Simulation summary

1. Fe4PdPtB4 [P4/m], no spin: DFT (r2SCAN) calculated E_g 0.00 eV
2. C12H36Cl12O6S6Tc3 [P-1]: PBEsol+SOC maximum site-projected spin moment 2.301 Bohr magnetons, max. abs. orbital moment on a single atom 0.037 Bohr magnetons
3. 2H-tin disulfide [P-3m1]: TASK m_e* 0.50 mₑ
4. La5BaSe8 [I-4]: DFT (PBEsol) C33 126.9 GPa, C44 31.40 GPa, Hill-averaged Poisson ratio 0.281, isotropic aggregate V_P 4.141 km/s, transverse wave speed c_T in a polycrystalline solid 2.287 km/s, Debye temperature Θ_D from the average sound velocity 254.7 K